DFT results

With vdW-DF-cx, we obtain for YLaO2I2 [#74] (remark: doubtful) a m_e* of 1.33 m0.
With PBEsol, we obtain for the lutetium scandium nickel antimonide LuScNi2Sb2 [#160] (remark: doubtful: the gap is so narrow that the bands may be inverted) a m_e* of 0.75 m0.